DFT results

| Compound | Space group | System | Theory | Remark | Result |
|---|---|---|---|---|---|
| Si<sub>3</sub>Ge | Fm-3m | keeping the Ga<sub>3</sub>Ge lattice | DFT-HSE06 | - | computed band gap 0.00 eV |
| ZrV4W | F-43m | at 9 GPa | OFR2 | - | computed band gap 0.00 eV |
| BaIn2SnO6 | R3 | - | DFT-r2SCAN | - | hole mass (harmonic mean over directions) 2.372 m_e |
| Sc<sub>2</sub>SiGeO<sub>7</sub> | Cm | (001) plane strained biaxially by -2.25% | DFT-PBEsol | without LO-TO splitting | top optical phonon 1080 cm-1 |
| CsBaCO<sub>3</sub>F | P-6m2 | - | DFT-r2SCAN | doubtful | hole mass (harmonic mean over directions) 4.893 m_e |
| AuCu2PSe4 | I-42m | - | r2SCAN+SOC | - | energy of formation -0.12 eV/atom |
| Ti<sub>3</sub>NbPd<sub>2</sub> | P4/mmm | - | WC | - | density of states within about 0.2 eV of the Fermi level 1.229 states/eV per atom |
| RhCu<sub>2</sub> | P-3m1 | - | DFT-PBEsol | - | resistivity times mean free path, ρλ (in the basal plane) 6.830 10⁻¹⁶ Ω m²; resistivity times mean free path, ρλ (along c) 7.844 10⁻¹⁶ Ω m² |